Computed values

| crystal | system | theory | remark | sum of net atomic Bader charges over the adsorbate [e] | change in work function due to adsorption [eV] | highest harmonic vibrational frequency of the adsorbate [1/cm] |
|---|---|---|---|---|---|---|
| Ru(Me-amd)2(CO)2 adsorbed on Ru(0001) precovered with 5.7 NH per nm² | 1.59 nm² cell, Me-amd: N,N'-dimethylacetamidinate | rev-vdW-DF2 | - | -1.07 | -0.33 | 3086 |
| SiHCl₂ adsorbed on a silicon-terminated C54 TiSi₂(111) surface already carrying 10.3 CH₃ per square nanometer | in-plane cell area 1.36 nm² | rev-vdW-DF2 | the surface itself rearranges; includes a transfer of charge that depends on the cell, and is probably overstated; the layer has a lower arrangement that the search missed; may include a further rebuilding of the surface | -0.48 | 1.31 | 2001 |